## MoCl₅ on fluorinated rutile TiO₂(110) (5.2 terminal F and 5.2 bridging F per nm²), associative (non-dissociative) adsorption at 0.87 nm⁻²
r²SCAN+rVV10 results
remark: the gap nearly closes, so it's sensitive to the cell and method; the surface is metastable, as it has a lower form
shortest bond from adsorbate Mo to surface F: 2.20 Å
largest change in Mo-Cl bond length on adsorption: 0.073 Å